First-principles data

Formula	Space group	Theory	RPA reaction energy for release of solid Y [eV per Y atom]
PuNi3-type Ir3Y	-	the RPA on a reaction (on r²SCAN's orbitals)	2.45
CuIrY2	P21/m	the RPA on a reaction (on r²SCAN's orbitals)	0.82